First-principles data

With r2SCAN+rVV10, we obtain for ZnMnGa₄Se₈ in P4̄ a rms displacement at 298 K (Se, c) of 0.102 Å and a rms displacement at 298 K (Se, perpendicular to c) of 0.101 Å.
With r2SCAN+U, we obtain for melilite-type Ba₂MnGe₂O₇ a rms displacement at 298 K (Ba, c) of 0.094 Å, a rms displacement at 298 K (Ba, perpendicular to c) of 0.098 Å, a rms displacement at 298 K (Mn, c) of 0.107 Å, a rms displacement at 298 K (Mn, perpendicular to c) of 0.085 Å, a rms displacement at 298 K (Ge, c) of 0.077 Å and a rms displacement at 298 K (Ge, perpendicular to c) of 0.082 Å.
With DFT-r2SCAN, we obtain for CaAl₁₂O₁₉ in P6₃mc a rms displacement at 298 K (Ca, c) of 0.119 Å, a rms displacement at 298 K (Ca, perpendicular to c) of 0.140 Å, a rms displacement at 298 K (Al, c) of 0.066 Å, a rms displacement at 298 K (Al, perpendicular to c) of 0.055 Å, a rms displacement at 298 K (O, c) of 0.066 Å and a rms displacement at 298 K (O, perpendicular to c) of 0.065 Å.
With DFT-r2SCAN, we obtain for Pr₃WO₆(BO₃) in P6₃ a rms displacement at 298 K (Pr, c) of 0.068 Å, a rms displacement at 298 K (Pr, perpendicular to c) of 0.068 Å, a rms displacement at 298 K (W, c) of 0.059 Å, a rms displacement at 298 K (W, perpendicular to c) of 0.061 Å, a rms displacement at 298 K (B, c) of 0.076 Å and a rms displacement at 298 K (B, perpendicular to c) of 0.073 Å.
Calculations on Tb(HCO₂)₃ in R3m with DFT-r2SCAN yield a rms displacement at 298 K (Tb, c) of 0.071 Å, a rms displacement at 298 K (Tb, perpendicular to c) of 0.073 Å, a rms displacement at 298 K (H, c) of 0.114 Å, a rms displacement at 298 K (H, perpendicular to c) of 0.228 Å, a rms displacement at 298 K (C, c) of 0.084 Å and a rms displacement at 298 K (C, perpendicular to c) of 0.108 Å.
With DFT-r2SCAN, we obtain for Sr₃LaRhO₆ in R3̄c a rms displacement at 298 K (Sr, c) of 0.078 Å, a rms displacement at 298 K (Sr, perpendicular to c) of 0.079 Å, a rms displacement at 298 K (La, c) of 0.059 Å, a rms displacement at 298 K (La, perpendicular to c) of 0.077 Å, a rms displacement at 298 K (Rh, c) of 0.055 Å and a rms displacement at 298 K (Rh, perpendicular to c) of 0.061 Å.
With r2SCAN+U, we obtain for SrMnSi2O6 in C2/c a rms displacement at 298 K (Si, a) of 0.063 Å, a rms displacement at 298 K (Si, b) of 0.070 Å, a rms displacement at 298 K (Si, c) of 0.062 Å, a rms displacement at 298 K (O, a) of 0.087 Å, a rms displacement at 298 K (O, b) of 0.087 Å and a rms displacement at 298 K (O, c) of 0.082 Å.
Calculations on ZnSiAsP in I2₁2₁2₁ with DFT-r2SCAN yield a rms displacement at 298 K (Zn, a) of 0.097 Å, a rms displacement at 298 K (Zn, b) of 0.095 Å, a rms displacement at 298 K (Zn, c) of 0.098 Å, a rms displacement at 298 K (Si, a) of 0.080 Å, a rms displacement at 298 K (Si, b) of 0.080 Å and a rms displacement at 298 K (Si, c) of 0.077 Å.